DFT results

## LaYAl2O6 [P4/mmm]
r²SCAN+rVV10 results
calculated band gap: 3.66 eV

## C₈H₄N₂ [P2₁/c]
optB88-vdW results
calculated smallest direct gap: 3.396 eV

## SbGaO₃ [R3m]
r2SCAN results
mean electron effective mass: 0.36 m_e

## Pt₂MoS₄Se₂ [P-6m2]
HSE06 results
calculated band gap: 0.00 eV